First-principles data

Au3Nd3Sb4 (No. 220)
functional: hybrid DFT (HSE06)
remark: 4f levels left out
calculated least direct gap: 1.03 eV

AgB3O5 (Pna21)
functional: hybrid DFT (HSE06)
calculated least direct gap: 4.46 eV
calculated band gap with spin-orbit coupling: 4.42 eV
density: 3.93 g/cm³
energy above competing phases: 0 meV/atom

MoCuO3 (No. 2)
functional: r2SCAN+U
calculated least direct gap: 0.54 eV

Sn3Mg5SrN8 (No. 1)
functional: DFT (r2SCAN)
calculated least direct gap: 1.67 eV

Sn2Na3GeP3 (No. 8)
functional: hybrid DFT (HSE06)
calculated least direct gap: 1.18 eV

olivine-type GaYCaO4
functional: hybrid DFT (HSE06)
calculated least direct gap: 5.38 eV

AuBeAgO4 (No. 67)
functional: r2SCAN+rVV10
calculated least direct gap: 0.59 eV

Al4O9B2 (No. 36)
functional: hybrid DFT (HSE06)
calculated least direct gap: 7.31 eV